Calculated properties

With HSEsol, we obtain for Al2W5 [R-3m] a calculated band gap of 0.0 eV. With r2SCAN+D3(BJ), we obtain for a neutral S-on-Se antisite (next to 3 Mo) in WMo3S4Se4 [P-6m2] (36-atom cell) an average outward movement of the atoms coordinating the defect site of -0.035 Å and a greatest distance moved by any host atom of 0.036 Å. With HSE06 hybrid DFT, we obtain for a neutral Sn-on-Pb antisite in Pb2SnS2Te [P-3m1] (24-atom cell) a calculated widest band gap in the vicinity of the Fermi level of 0.507 eV and a calculated energy gap between occupied and unoccupied states of 0.507 eV. With PET-MAD-S 1.6 (machine-learned potential), we obtain for Cd substituting for Au in Au3Cu [Pm-3m] (1 in 24) a substitution energy E_sub of -0.3 eV.